At the TASK level, a Ge dangling bond (backed by three Ge) near the interface of GeO2 on Ge(001) (0.8 Å into the Ge from interface 1) (remark: one site in one model; one charge is only metastable; the same calculation in HSE06 failed its lab check on Si and SiC) shows a +1/0 trap level above the germanium valence band edge of -0.68 eV and a 0/-1 trap level above the germanium valence band edge of -0.10 eV.